Simulation summary

La substituting for Y in YB6 (space group Pm-3m) (1 in 8) was studied in PBE, where its density of electronic states g(E) within roughly 0.4 eV on either side of the Fermi level equals 0.126 states/eV per atom.
Within vdW-DF-C09, the (010) surface plane of monoclinic GeSi2C2Sn (space group Cm) (d_slab = 3.4 Å) is found to have a valence band maximum below the vacuum level of 5.00 eV.